NbNi7 (Fm-3m)
functional: MACE-MPA-0 (machine-learned potential)
remark: without LO-TO splitting
highest zone-center phonon frequency: 258 cm⁻¹

W2MoSe4Te2 (P3m1), ε_biax = -0.75% in the (0001) plane
functional: DFT (LDA)
theoretical smallest direct gap: 1.185 eV